DFT results

rev-vdW-DF2 on r2SCAN+rVV10 geometries gives one CH4 molecule in GeSe2 in non-crystalline form (remark: not checked against measurements; a learned potential made the glass; in some cells counted from a lower form of the glass) a dissolution energy at the most favourable site (referenced to the free gas, negative for binding, 5-cell median) of -0.24 eV.